Simulation summary

We ran DFT-HSE06 on CrCl$_2$ (Pnnm, no. 58) and found that its calculated least direct gap is 3.67 eV.
When vacancy-ordered double perovskite Rb$_2$TiCl$_6$ (Fm$\bar{3}$m, no. 225) is calculated with r2SCAN+rVV10, the density is 3.00 g/cm³, the energy above competing phases is -123 meV/atom and the cohesive energy is 3.80 eV/atom. In experiments on it, the density is 2.92 g/cm³ (298 K).
When Mg$_2$InH (P4/nmm, no. 129) is calculated with DFT-r2SCAN, the energy of formation is -0.12 eV/atom.
When the (013) surface of Lu2WO6 (P2/c) is calculated with DFT-r2SCAN (remark: may be polar), the surface energy is 1.25 J/m2.
We ran DFT-r2SCAN on Mn4BeB3 (Imm2) and found that its shear modulus is 169 GPa and its Young's modulus is 387 GPa.
We ran r2SCAN+rVV10 on BaPt$_3$Zn$_2$ (21$\bar{3}$1) (P6/mmm, no. 191) and found that its work function is 3.68 eV.
When Ho$_2$O$_2$(SO$_4$) (C2/c, no. 15) is calculated with DFT-r2SCAN, the energy of formation is -2.98 eV/atom.
We ran DFT-r2SCAN on Cs$_3$CuZnTe$_2$I$_2$ (I$\bar{4}$m2, no. 119) and found that its energy of formation is -1.16 eV/atom.
We ran DFT-HSE06 on Ca$_2$SnO$_4$ (Pbam, no. 55) and found that its calculated band gap is 4.55 eV. As measured, it has a band gap of 5.05 eV.
When NiMn(BO$_3$)$_2$ (R$\bar{3}$, no. 148) is calculated with r2SCAN+U, the calculated least direct gap is 2.25 eV.
We ran r2SCAN with spin-orbit coupling on LiAgSe (P6$_3$/mmc, no. 194) and found that its band gap by r2SCAN with spin-orbit coupling is 0.34 eV.
When V5CN4 (P-6m2) is calculated with DFT-PBEsol, the shear modulus is 245 GPa and the Young's modulus is 596 GPa.